Calculated properties

HSE06 predicts that C replacing N in cobalt nitride (Co$_8$N) [Fm-3m] (1 in 4) has a total magnetization of the cell of 56.63 Bohr magnetons and a largest atomic spin magnetic moment of 2.076 Bohr magnetons.

r2SCAN gives Sn replacing Ga in lanthanum copper gallium germanide (LaCu$_2$GaGe) [I4mm] (1 in 5) a density of states N(E) averaged over approximately E$_F$ ± 0.4 eV of 0.354 states/eV per atom.

HSE06 gives a neutral Ti vacancy in C1 Sb1 Ti2 [R-3m] (28-atom cell) a density of states N(E) averaged over approximately E$_F$ ± 0.4 eV of 0.519 states/eV per atom.

EAM (force field) predicts that the (0001) face of Au-Al compound AuAl [P6$_3$/mcm] (9.5 Å film) has a specific surface energy of 0.88 J/m^2.

mBEEF gives CaLa [P4/nmm] (remark: doubtful: it includes the strain energy of another functional's geometry) a formation energy from the elements of 0.03 eV atom⁻¹.

PET-OMat-S (machine-learned potential) predicts that calcium zirconium phosphide (CaZrP) [P4/nmm] has a volume of 22.2 Å³/atom.

HSE06+D3 predicts that a nanosheet of ordered WS$_{1.5}$Te$_{0.5}$ [P2/m] (2 layers) has a CBM depth below vacuum of 4.25 eV.

PET-OMAD-S (machine-learned potential) gives the Hf-Nb-Zn compound Hf$_2$Nb$_2$Zn [I4/mmm] a formation energy from the elements of -0.10 eV atom⁻¹.

revPBE0 gives neutral interstitial Ar in Al1 C2 Cs1 O6 [R-3] (40-atom cell) a computed widest gap in the density of states around E$_F$ of 7.339 eV and a computed ε(lowest unoccupied) − ε(highest occupied) of 7.339 eV.

MACE-MPA-0 (machine-learned potential) predicts that titanium vanadium oxide (TiV$_7$O$_{16}$) [P1] has a bulk elastic modulus of 165 GPa.

r²SCAN+D3(BJ) gives S1 Se1 Zr1 [Pm] a computed widest gap in the density of states around E$_F$ of 0.697 eV and a computed ε(lowest unoccupied) − ε(highest occupied) of 0.697 eV. In experiments on S1 Se1 Zr1 (P-3m1), the band gap is 1.46 eV (single crystal, n-type, approximate).

TASK predicts that a neutral Xe interstitial in La8Si5As [I-4] (28-atom cell) has a density of states N(E) averaged over approximately E$_F$ ± 0.4 eV of 0.605 states/eV per atom.